Simulation summary

At the DFT (r2SCAN) level, substitutional Se on the O site (Se_O) in monoclinic WO3 (P21/c) (Wyckoff position 4e, coordinated by 2 W at 1.97 Å on average) shows a distance from the Se atom to its nearest neighbour, O (charge +6) of 1.78 Å, a displacement of the Se atom from the lattice site (charge +6) of 2.24 Å, a distance from the Se atom to its nearest neighbour, O (charge +4) of 1.80 Å, a displacement of the Se atom from the lattice site (charge +4) of 1.70 Å, a distance from the Se atom to its nearest neighbour, O (charge +2) of 1.85 Å and a displacement of the Se atom from the lattice site (charge +2) of 1.09 Å.